crystal; symmetry; system; method; result
CuMnSe₂; R3̄m, no. 166; -; DFT-PBEsol; "density of states within about 0.2 eV of the Fermi energy 0.262 states/eV per atom; mean carrier speed at the Fermi energy 7.130 10⁵ m/s; electron spin polarization in an energy window around EF 93.60 %; max. atomic spin moment ms 4.392 μB"
α-Ta2C; P-3m1; -2% biaxial strain in the (0001) plane; DFT-PBE; "density of states within about 0.2 eV of the Fermi energy 0.224 states/eV per atom; mean carrier speed at the Fermi energy 4.275 10⁵ m/s; elastic strain energy 20.56 meV/atom; mean biaxial stress (tension positive) -11.93 GPa"